At the detailed balance with unit sticking on r2SCAN+rVV10//rev-vdW-DF2 level, CH3NCH2 adsorbed on Al-terminated NiAl(100) (remark: the same calculation in rev-vdW-DF2 missed its lab check on binding energies) shows a log₁₀ of the desorption rate coefficient in s⁻¹ at 200 °C of -12.3, a log₁₀ of the desorption rate coefficient in s⁻¹ at 300 °C of -7.0 and a log₁₀ of the desorption rate coefficient in s⁻¹ at 400 °C of -3.4.
According to detailed balance with unit sticking on r2SCAN+rVV10//rev-vdW-DF2, SiCl3OC(CH3)(CHC(CH3)(O)) adsorbed on Ni/Si-terminated NiSi(010) (axes b < a < c) (remark: the same calculation in rev-vdW-DF2 missed its lab check on binding energies; a lower, chelated state may have been missed) has a log₁₀ of the desorption rate coefficient in s⁻¹ at 200 °C of -10.1, a log₁₀ of the desorption rate coefficient in s⁻¹ at 300 °C of -4.9 and a log₁₀ of the desorption rate coefficient in s⁻¹ at 400 °C of -1.2.
At the detailed balance with unit sticking on r2SCAN+rVV10//rev-vdW-DF2 level, HN(CH₃)₂ on Al-terminated D0₂₃-ZrAl₃(110) (remark: the same calculation in rev-vdW-DF2 missed its lab check on binding energies) shows a log₁₀ of the desorption rate coefficient in s⁻¹ at 200 °C of 3.3, a log₁₀ of the desorption rate coefficient in s⁻¹ at 300 °C of 5.6 and a log₁₀ of the desorption rate coefficient in s⁻¹ at 400 °C of 7.2.
At the detailed balance with unit sticking on r2SCAN+rVV10//rev-vdW-DF2 level, Al-terminated Ni₂Al₃(101̄1) with adsorbed AlH(N(CH₃)₂)2 (remark: the same calculation in rev-vdW-DF2 missed its lab check on binding energies) shows a log₁₀ of the desorption rate coefficient in s⁻¹ at 200 °C of -15.9, a log₁₀ of the desorption rate coefficient in s⁻¹ at 300 °C of -9.7 and a log₁₀ of the desorption rate coefficient in s⁻¹ at 400 °C of -5.4.
According to detailed balance with unit sticking on rev-vdW-DF2, Al(CH3)3 adsorbed on Al/Ru-terminated RuAl(110) (remark: this method missed its lab check on binding energies) has a log₁₀ of the desorption rate coefficient in s⁻¹ at 200 °C of -0.7, a log₁₀ of the desorption rate coefficient in s⁻¹ at 300 °C of 2.6 and a log₁₀ of the desorption rate coefficient in s⁻¹ at 400 °C of 4.9.
At the detailed balance with unit sticking on RPBE//rev-vdW-DF2 level, Al(CH3)F2 adsorbed on Pt(111) (remark: the same calculation in rev-vdW-DF2 missed its lab check on binding energies; a bond is so stretched that an adsorbate may be little more than its pieces) shows a log₁₀ of the desorption rate coefficient in s⁻¹ at 200 °C of 8.8, a log₁₀ of the desorption rate coefficient in s⁻¹ at 300 °C of 10.2 and a log₁₀ of the desorption rate coefficient in s⁻¹ at 400 °C of 11.1.
According to detailed balance with unit sticking on RPBE//rev-vdW-DF2, CH2CO adsorbed on Ir(100) (remark: the same calculation in rev-vdW-DF2 missed its lab check on binding energies) has a log₁₀ of the desorption rate coefficient in s⁻¹ at 200 °C of 4.9, a log₁₀ of the desorption rate coefficient in s⁻¹ at 300 °C of 7.2 and a log₁₀ of the desorption rate coefficient in s⁻¹ at 400 °C of 8.8.
At the detailed balance with unit sticking on rev-vdW-DF2 level, cyclo[CH₂CH₂CH₂CH₂CH₂CH₂CHCH] on the Al/Cu-terminated θ-CuAl₂(101) surface (remark: this method missed its lab check on binding energies) shows a log₁₀ of the desorption rate coefficient in s⁻¹ at 200 °C of 10.1, a log₁₀ of the desorption rate coefficient in s⁻¹ at 300 °C of 11.3 and a log₁₀ of the desorption rate coefficient in s⁻¹ at 400 °C of 12.0.
According to detailed balance with unit sticking on optB88-vdW//rev-vdW-DF2, Al(CH₃CH(CH₂)CH₃)2(Me-AMD) adsorbed on the Al/Co-terminated CoAl(110) surface (Me-amd: N,N'-dimethylacetamidinate) (remark: the same calculation in rev-vdW-DF2 missed its lab check on binding energies; the program warned about an electronic state) has a log₁₀ of the desorption rate coefficient in s⁻¹ at 200 °C of -1.5 and a log₁₀ of the desorption rate coefficient in s⁻¹ at 300 °C of 2.5.
According to detailed balance with unit sticking on optB88-vdW//rev-vdW-DF2, cyclo-C(CHCH₃)CHCHCHCH adsorbed on Rh(100) (remark: the same calculation in rev-vdW-DF2 missed its lab check on binding energies) has a log₁₀ of the desorption rate coefficient in s⁻¹ at 200 °C of -22.3, a log₁₀ of the desorption rate coefficient in s⁻¹ at 300 °C of -15.1 and a log₁₀ of the desorption rate coefficient in s⁻¹ at 400 °C of -10.1.
According to detailed balance with unit sticking on rev-vdW-DF2, CH₃CHCH₂ on the Si/Ti-terminated C54 TiSi₂(131) surface (a < b < c setting) (remark: this method missed its lab check on binding energies) has a log₁₀ of the desorption rate coefficient in s⁻¹ at 200 °C of 4.9, a log₁₀ of the desorption rate coefficient in s⁻¹ at 300 °C of 7.2 and a log₁₀ of the desorption rate coefficient in s⁻¹ at 400 °C of 8.8.
At the detailed balance with unit sticking on optB88-vdW//rev-vdW-DF2 level, Al(N(CH3)2)I2 adsorbed on Al/Cu-terminated η2-CuAl(001) (axes b < c < a) (remark: the same calculation in rev-vdW-DF2 missed its lab check on binding energies) shows a log₁₀ of the desorption rate coefficient in s⁻¹ at 200 °C of -11.3, a log₁₀ of the desorption rate coefficient in s⁻¹ at 300 °C of -6.1 and a log₁₀ of the desorption rate coefficient in s⁻¹ at 400 °C of -2.5.
At the detailed balance with unit sticking on rev-vdW-DF2 level, the C(CH₂CH₃)CH₂CH₂CH₂CH ring adsorbed on Co/Si-terminated CoSi₂(110) (remark: this method missed its lab check on binding energies) shows a log₁₀ of the desorption rate coefficient in s⁻¹ at 200 °C of 6.4, a log₁₀ of the desorption rate coefficient in s⁻¹ at 300 °C of 8.5 and a log₁₀ of the desorption rate coefficient in s⁻¹ at 400 °C of 9.9.
According to detailed balance with unit sticking on optB88-vdW//rev-vdW-DF2, adsorbed Mo(PF₃)₆ on Mo(110) (remark: the same calculation in rev-vdW-DF2 missed its lab check on binding energies) has a log₁₀ of the desorption rate coefficient in s⁻¹ at 200 °C of 11.5, a log₁₀ of the desorption rate coefficient in s⁻¹ at 300 °C of 12.5 and a log₁₀ of the desorption rate coefficient in s⁻¹ at 400 °C of 13.2.
According to detailed balance with unit sticking on r2SCAN+rVV10//rev-vdW-DF2, NO bound to the Si-terminated (210) face of HfSi (unit cell with b < c < a) (remark: the same calculation in rev-vdW-DF2 missed its lab check on binding energies) has a log₁₀ of the desorption rate coefficient in s⁻¹ at 200 °C of -18.4, a log₁₀ of the desorption rate coefficient in s⁻¹ at 300 °C of -12.2 and a log₁₀ of the desorption rate coefficient in s⁻¹ at 400 °C of -7.9.
According to detailed balance with unit sticking on r2SCAN+rVV10//rev-vdW-DF2, SiFI₃ adsorbed on a Si-terminated ZrSi₂(021) slab (axes c < a < b) (remark: the same calculation in rev-vdW-DF2 missed its lab check on binding energies; some starts fell apart, so it may be short-lived) has a log₁₀ of the desorption rate coefficient in s⁻¹ at 200 °C of 10.1, a log₁₀ of the desorption rate coefficient in s⁻¹ at 300 °C of 11.2 and a log₁₀ of the desorption rate coefficient in s⁻¹ at 400 °C of 12.0.